First-principles data

NaCaTa2N4 [R-3m, no. 166] by r²SCAN+rVV10 → spectral width of the transparent region above the lowest plasmon frequency 0.91 eV, width of the photon-energy interval showing hyperbolic behaviour 0.00 eV, CIELAB chroma C*_ab 16, CIELAB lightness 55, CIELAB red–green component -4, color coordinate b* -15
ScMgH4 [P4/mmm, no. 123] by r²SCAN+rVV10 → spectral width of the transparent region above the lowest plasmon frequency 0.70 eV, width of the photon-energy interval showing hyperbolic behaviour 0.00 eV, CIELAB chroma C*_ab 23, CIELAB lightness 53, CIELAB red–green component 21, color coordinate b* 10
Sr2In [P6_3/mmc, no. 194] by DFT (r2SCAN) → spectral width of the transparent region above the lowest plasmon frequency 0.00 eV, width of the photon-energy interval showing hyperbolic behaviour 0.00 eV, CIELAB chroma C*_ab 20, CIELAB lightness 80, CIELAB red–green component -4, color coordinate b* 19
CaTe3 [Im-3m, no. 229] by DFT (r2SCAN) → spectral width of the transparent region above the lowest plasmon frequency 0.62 eV, width of the photon-energy interval showing hyperbolic behaviour 0.00 eV, CIELAB chroma C*_ab 23, CIELAB lightness 96, CIELAB red–green component -5, color coordinate b* 22
Ca2ThS3 [P4/nmm, no. 129] by DFT (r2SCAN) → spectral width of the transparent region above the lowest plasmon frequency 0.00 eV, width of the photon-energy interval showing hyperbolic behaviour 0.85 eV, CIELAB chroma C*_ab 19, CIELAB lightness 50, CIELAB red–green component 15, color coordinate b* 12
Li3AsI [P63/mmc] by r²SCAN+rVV10 → spectral width of the transparent region above the lowest plasmon frequency 0.43 eV, width of the photon-energy interval showing hyperbolic behaviour 1.81 eV, CIELAB chroma C*_ab 24, CIELAB lightness 53, CIELAB red–green component 22, color coordinate b* 8
SrSb4 [Im-3m, no. 229] by r²SCAN+rVV10 → spectral width of the transparent region above the lowest plasmon frequency 0.00 eV, width of the photon-energy interval showing hyperbolic behaviour 0.00 eV, CIELAB chroma C*_ab 1, CIELAB lightness 94, CIELAB red–green component 0.00, color coordinate b* 1
RbHfSe2 [R-3m, no. 166] by r²SCAN+rVV10 → spectral width of the transparent region above the lowest plasmon frequency 0.36 eV, width of the photon-energy interval showing hyperbolic behaviour 1.07 eV, CIELAB chroma C*_ab 12, CIELAB lightness 54, CIELAB red–green component -10, color coordinate b* -7